Simulation summary

DFT (r2SCAN) gives NaUO2(BO3) in Cm an electronic permittivity of 3.55.

hybrid DFT (HSE06) gives CsClF4 in C2/m an electronic permittivity of 2.22, a lowest optical vibration at Γ of 48 cm⁻¹ and a highest vibration at Γ, with the longitudinal shift of 682 cm⁻¹.

DFT (r2SCAN) predicts that Bi2AuGeSe5 in P2/m has an electronic permittivity of 18.72.

DFT (r2SCAN) predicts that Na2Sr2Ti4VSi2O16(PO4) in Pc has an electronic permittivity of 3.50, a lowest optical vibration at Γ of 37 cm⁻¹, a highest vibration at Γ, with the longitudinal shift of 1099 cm⁻¹ and a mean frequency of the polar vibrations of 179 cm⁻¹.

hybrid DFT (HSE06) predicts that KLiTiO3 in C2/c has an electronic permittivity of 3.19, a lowest optical vibration at Γ of 77 cm⁻¹ and a highest vibration at Γ, with the longitudinal shift of 905 cm⁻¹.

DFT (r2SCAN) predicts that K2O2 in Cmce has an electronic permittivity of 2.46.

DFT (r2SCAN) gives Ga2SiO5 in P2_1/m an electronic permittivity of 2.98, a lowest optical vibration at Γ of 135 cm⁻¹ and a highest vibration at Γ, with the longitudinal shift of 1223 cm⁻¹.

DFT (r2SCAN) gives Ba2CaBr6 in Immm an electronic permittivity of 3.17, a lowest optical vibration of 43 cm⁻¹ and a top vibration frequency of 179 cm⁻¹.

DFT (LDA) predicts that magnesium thiocyanate in C2/m has an electronic permittivity of 3.93, a lowest optical vibration at Γ of 49 cm⁻¹, a highest vibration at Γ, with the longitudinal shift of 2104 cm⁻¹, a total width of the hyperbolic ranges of 172 cm⁻¹ and a lowest polar vibration of 218 cm⁻¹.

DFT (r2SCAN) predicts that Ba2OTe in P4/nmm has an electronic permittivity of 4.84, a lowest optical vibration at Γ of 37 cm⁻¹, a highest vibration at Γ, with the longitudinal shift of 428 cm⁻¹ and a mean frequency of the polar vibrations of 85 cm⁻¹.

DFT (r2SCAN) gives Rb2HfGe3O9 in P6_3/m an electronic permittivity of 2.97, a lowest optical vibration at Γ of 58 cm⁻¹ and a highest vibration at Γ, with the longitudinal shift of 958 cm⁻¹.

DFT (r2SCAN) gives TlPbPS4 in Pnma an electronic permittivity of 6.69.